Simulation summary

Q: What does r²SCAN-L give for a neutral Ge vacancy in La2Mn2CGe2 (C2/m) (28-atom cell)?
A: The density of electronic states g(E) within roughly 0.4 eV on either side of the Fermi level is 0.811 states/eV per atom, the near-E_F spin polarization is -21.43 %, the net spin magnetic moment per cell is 19.12 μ_B and the maximum local spin moment is 3.024 μ_B.

Task: estimate the r²SCAN result for W3Si4 (I4/mmm).
Answer: V/N 14 Å3/atom